{"formula": "Ag2MgCoF6", "sg": "P21/c, no. 14", "xc": "r²SCAN+U", "effective hole mass parallel to a [m_e]": 16}
{"formula": "Fr2MnI5", "sg": "I4mm, no. 107", "xc": "r²SCAN+U+rVV10", "m_h* (ab plane) [m_e]": 1.1, "m*_h,∥c [m_e]": 0.95}
{"formula": "KTaS4", "sg": "C2/c", "xc": "r²SCAN+rVV10", "m_h* (∥ b) [m_e]": 1.7, "hole mass m_h at 5 degrees from [10−1] [m_e]": 2.1, "hole mass m_h at 4 degrees from [101] [m_e]": 2.9}
{"formula": "Li3Al2RhO6", "sg": "C2/m, no. 12", "xc": "r²SCAN", "hole mass m_h at 6 degrees from [101] [m_e]": 3.9, "m_h* (∥ b) [m_e]": 4.5, "hole mass m_h at 5 degrees from [10−1] [m_e]": 9.2}
{"formula": "K2B2S7", "sg": "C2/c, no. 15", "xc": "r²SCAN", "hole effective mass at 11° from the c axis [m_e]": 2.1, "m_h* (∥ b) [m_e]": 2.7, "hole effective mass at 11° from the normal to the bc plane [m_e]": 5.7}
{"formula": "CaUMo4O16", "sg": "P2/c", "xc": "r²SCAN", "effective hole mass parallel to a [m_e]": 0.93, "out-of-plane hole effective mass (⊥ ab) [m_e]": 7.0, "m_h* (∥ b) [m_e]": 21}
{"formula": "GeH2At2", "sg": "C2/m", "xc": "r²SCAN+rVV10", "effective hole mass parallel to a [m_e]": 0.73, "m_h* (∥ b) [m_e]": 0.73}
{"formula": "Ag2TeI4", "sg": "I4/m", "xc": "r²SCAN+rVV10", "m_h* (ab plane) [m_e]": 1.6, "m*_h,∥c [m_e]": 6.0}
{"formula": "La3Zn2Sb3O14", "sg": "R-3m", "xc": "r²SCAN", "m_h* (ab plane) [m_e]": 2.2, "m*_h,∥c [m_e]": 1.1}
{"formula": "SrCr(PO4)2", "sg": "C2/m, no. 12", "xc": "r²SCAN+U", "m_h* (∥ b) [m_e]": 2.6, "out-of-plane hole effective mass (⊥ ab) [m_e]": 3.8, "effective hole mass parallel to a [m_e]": 13}
{"formula": "C10H17ON", "sg": "P1", "xc": "r²SCAN+rVV10", "hole effective mass at 8° from the a axis [m_e]": 5.6, "hole mass m_h at 13 degrees from [011] [m_e]": 21}
{"formula": "RbPbPrBr6", "sg": "P-31c", "xc": "r²SCAN+rVV10", "m_h* (ab plane) [m_e]": 10, "m*_h,∥c [m_e]": 8.8}
{"formula": "La2ZnSnSe5", "sg": "Cmc21, no. 36", "xc": "r²SCAN+rVV10", "m*_h,∥c [m_e]": 0.61, "effective hole mass parallel to a [m_e]": 0.71, "m_h* (∥ b) [m_e]": 0.74}
{"formula": "BaSr2ZnO4", "sg": "Cmcm, no. 63", "xc": "r²SCAN", "effective hole mass parallel to a [m_e]": 3.3, "m_h* (∥ b) [m_e]": 9.0, "m*_h,∥c [m_e]": 9.9}
{"formula": "PbZnBr4", "sg": "I41/amd, no. 141", "xc": "r²SCAN+rVV10", "m_h* (ab plane) [m_e]": 0.79, "m*_h,∥c [m_e]": 10}
{"formula": "BaFeF5", "sg": "P21/c, no. 14", "xc": "r²SCAN+U", "m_h* (∥ b) [m_e]": 7.1}